| Formula | Method | Shortest bond from adsorbate Cl to surface Sc [Å] | Shortest bond from adsorbate Si to surface Sc [Å] | Shortest bond from adsorbate I to surface Sc [Å] | Longest Cl-Si bond length within the adsorbate [Å] | Si-I bond length within the adsorbate [Å] |
|---|---|---|---|---|---|---|
| SiCl2I adsorbed on Sc/Si-terminated ScSi(010) (axes c < a < b) | rev-vdW-DF2 | 2.59 | 2.74 | 3.06 | 2.28 | 2.83 |